DFT-r2SCAN predicts that L12 GeNi3 has a V/N of 11.0 Å^3/atom.